Compound & Symmetry & System & Method & Result \\
\hline
antiperovskite Ca$_3$SnO & No. 221 & bismuth substituting for tin, 1 in 8 & LDA & computed gap between filled and empty levels 0.000 eV \\
monoclinic Sr$_2$AuIn$_3$ & No. 8 & cadmium substituting for indium (site 3 of 3), 1 in 12 & HSE06 & substitution energy 0.27 eV \\